Computed values

When the reaction O-GaEt2* + O3 → O-GaEt(CH2CH2-OOOH)* (oxidant's insertion; following O-H* + GaEt3 → O-GaEt2* + C2H6; the grafted Ga is bonded to one O and one OH of the surface) on SiO2(101) surface (α-cristobalite) bearing 4.9 OH/nm² as single silanols (cell cross-section 1.63 nm² parallel to the surface) is calculated with RPBE//r2SCAN+rVV10 (remark: not checked against measurements), the reaction energy (from the separated reactants to the product) is -1.38 eV and the reaction energy (from the separated reactants to the product, at the best site found) is -1.68 eV.

When a substitutional lutetium impurity at the hafnium site (LuHf) in monoclinic HfO2 (defect charge 0, electron spin 1/2, point symmetry ~C1) is calculated with DD-PBE0 on HSE06 geometries (remark: a lower, rearranged state exists), the net spin on all the Hf atoms is -0.03 electrons, the net spin on all the Lu atoms is 0.00 electrons and the net spin on all the O atoms is 1.03 electrons.